DFT results

| compound | space group | method | result |
|---|---|---|---|
| NiTaTi₂ | Ama2, No. 40 | DFT (PBEsol) | calculated band gap 0.00 eV |
| Zr₃NbSe₅Te₃ | P3m1, No. 156 | r2SCAN+D3(BJ) | heat of formation -1.11 eV/atom |